Al<sub>4</sub>CuPdSr<sub>2</sub> [Amm2] was studied in r2SCAN meta-GGA, where its unscreened Drude plasma energy equals 4.24 eV, its smallest eigenvalue of the unscreened plasma frequency tensor equals 3.62 eV, its energy of the lowest-lying plasmon equals 12.35 eV, its −Re(ε)/Im(ε) at a wavelength of 633 nm equals 0.27, its percentage of solar radiation absorbed by an opaque slab equals 41 % and its visible light transmission (VLT) through a 10 nm film equals 38 %.

Within r2SCAN meta-GGA, AlHo<sub>2</sub>Si<sub>2</sub> [Immm] is found to have a holmium 5d occupation number per atom of 2.3, a mean energy of the filled holmium 5d states measured from the Fermi level of -2.09 eV, an aluminum 3p occupation number per atom of 2.2, a mean energy of the filled aluminum 3p states measured from the Fermi level of -3.41 eV, a silicon 3p occupation number per atom of 3.0 and a mean energy of the filled silicon 3p states measured from the Fermi level of -3.03 eV.

The 155Gd Mössbauer spectrum of GdNi2O4 [C2/c] was studied in r2SCAN meta-GGA, where its Gd Mössbauer isomer shift with respect to a source in SmPd<sub>3</sub> equals 0.53 mm/s, its nuclear quadrupole coupling constant of gadolinium equals -5.88 mm/s, its V<sub>zz</sub> at the Gd nucleus equals -13.4 ×10²¹ V/m² and its quadrupole asymmetry parameter for gadolinium equals 0.49.

Within r²SCAN+rVV10, CuSiO3 [Pmma] is found to have a mean Cu Bader volume of 10.3 Å^3, a mean Si Bader volume of 2.8 Å^3 and a mean O Bader volume of 14.3 Å^3.

B<sub>2</sub>CoMo<sub>2</sub> [P4/mbm] was studied in r2SCAN meta-GGA, where its closest B–B contact distance equals 1.82 Å, its d<sub>NN</sub>(Co–B) equals 2.31 Å and its d<sub>NN</sub>(Mo–B) equals 2.31 Å.

CeSbTe [P4/nmm] was studied in r²SCAN+rVV10, where its density of states at the Fermi level equals 0.62 per eV per atom.

Within r²SCAN+U, CuFe<sub>3</sub>O<sub>16</sub>P<sub>4</sub> [Pm] is found to have a ΔE to next VB (same spin) of 0.21 eV.

Within r²SCAN+rVV10, I<sub>3</sub>Rb<sub>2</sub>Tl [C2/m] is found to have an energy above the convex hull of 12 meV atom⁻¹, an E<sub>coh</sub> of 2.77 eV atom⁻¹, a mass per unit volume of 4.51 g/cc and a SOC-corrected formation energy of -1.331 eV atom⁻¹.

Within r2SCAN meta-GGA, La4PtGa3 [Pmm2] is found to have an optical dielectric constant (real part, 633 nm) of -2.6 and an ε″(633 nm) of 20.

Within r2SCAN meta-GGA, CaF<sub>8</sub>Na<sub>2</sub>Th [I-4m2] is found to have a V/N of 13.9 A^3/atom.

La2GdMg3Pt2Au [Amm2] was studied in r2SCAN meta-GGA, where its N_5d(E<sub>F</sub>) of La in states/(eV·La atom) equals 1.13, its N_4f(E<sub>F</sub>) of La in states/(eV·La atom) equals 0.13, its N_5d(E<sub>F</sub>) of Gd in states/(eV·Gd atom) equals 1.07, its N_4f(E<sub>F</sub>) of Gd in states/(eV·Gd atom) equals 0.061, its N_5d(E<sub>F</sub>) of Pt in states/(eV·Pt atom) equals 0.15 and its N_5d(E<sub>F</sub>) of Au in states/(eV·Au atom) equals 0.056.

Within HSE06 hybrid DFT, Y5Rh2O12 [C2/m] is found to have a theoretical direct band gap of 0.84 eV.